crystal; theory; remark; result
Ca₃Zn gate electrode on amorphous HfSiO₄; DFT-r2SCAN; "a learned potential made the glass; this method failed a lab check: effective work function on HfO₂"; effective work function (EWF) 3.619 eV
W deposited on α-Ga₂O₃(112̄0); DFT-r2SCAN; -; interfacial energy σ -0.22 J/m²
amorphous Zr₀.₇Al₀.₃O₁.₁₃N₀.₄₈/4H-SiC interface; r2SCAN with hybrid band edges; "a learned potential made the glass; this method failed a lab check: barrier for electrons"; E_c(Zr₀.₇Al₀.₃O₁.₁₃N₀.₄₈) - E_c(4H-SiC) -0.128 eV
monoclinic As₂Se₃(010) covered by ferroelectric orthorhombic ZrO₂(110); r2SCAN+rVV10; -; "ideal work of separation (W_sep) 0.45 J/m²; shortest nearest-neighbor distance across the interface 1.92 angstrom; dipole-induced potential shift at the interface -0.39 eV"